Computed values

* monoclinic InSc2Y3N6 (space group C2/m, no. 12): PBEsol bulk elastic modulus 180 GPa
* Sc2Se2Te (space group R3m): rVV10 bulk elastic modulus 36 GPa
* rhombohedral Zn2Hg2MgO5 (space group R3m, no. 160): SevenNet-l3i5 (machine-learned potential) bulk elastic modulus 102 GPa
* orthorhombic MoNb2Si6 (space group C222, no. 21): r2SCAN bulk elastic modulus 195 GPa
* orthorhombic Al6PAs4Sb (space group Pmm2, no. 25): PET-OMAD-S (machine-learned potential) bulk elastic modulus 66 GPa
* rhombohedral Pd3Ca2Sb (space group R-3m, no. 166): PBEsol bulk elastic modulus 97 GPa
* Sr2Ga2Si2PN5 (space group P1): MACE-MPA-0+D3(BJ) (machine-learned potential) bulk elastic modulus 107 GPa
* HfZrRh2As2 (space group R3m): PET-MAD-S 1.6+D3(BJ) (machine-learned potential) bulk elastic modulus 156 GPa
* tetragonal ZnMn2Sc3 (space group P4/mmm, no. 123): PBEsol bulk elastic modulus 84 GPa
* orthorhombic HgCd2S2Te (space group Imm2, no. 44): PET-OMAD-S (machine-learned potential) bulk elastic modulus 52 GPa
* hexagonal NiTiGe (space group P-62m, no. 189): PET-OMat-S (machine-learned potential) bulk elastic modulus 153 GPa
* orthorhombic RuTiK2O6 (space group Amm2, no. 38): PBEsol bulk elastic modulus 65 GPa